Simulation summary

wurtzite GaN [P63mc], Li on Ga's site next to interstitial Li, charge +1, spin 1, about Cs symmetry, nucleus: Ga with 4 N at 1.91 to 2.00 Å and 1 Li at 2.48 Å, 2.0 Å from the atom with the most spin
functional: HSE06
⁶⁹Ga quadrupolar coupling constant CQ: 28.1 MHz
quadrupolar asymmetry parameter ηQ: 0.40
net spin within the atom's Voronoi cell: -0.002 electrons
Ns↑ − Ns↓ in the atom's PAW sphere: -0.005 electrons
atomic p spin population ρp (PAW sphere): -0.007 electrons
d-orbital spin population in the atom's PAW sphere: 0.010 electrons

monoclinic Ga2O3, substitutional Os on the Ga site (Os_Ga), charge +1, spin 1, on the Ga site with 6 O at a mean 2.00 Å, about Cs symmetry, nucleus: Ga with 6 O at 1.92 to 2.09 Å, 3.11 Å from the atom with the most spin, mean of 2 alike
functional: HSE06
⁶⁹Ga quadrupolar coupling constant CQ: 10.5 MHz
quadrupolar asymmetry parameter ηQ: 0.46
net spin within the atom's Voronoi cell: -0.002 electrons
Ns↑ − Ns↓ in the atom's PAW sphere: -0.001 electrons
atomic p spin population ρp (PAW sphere): -0.001 electrons